compound & case & method & H-H bond length within the adsorbate [Å] \\
\hline
H$_{2}$ on EtCp-covered Ni/Si-terminated NiSi(111) (1.9 EtCp per nm²) & slab cell with a surface area of 1.54 nm² & rev-vdW-DF2 & 0.75 \\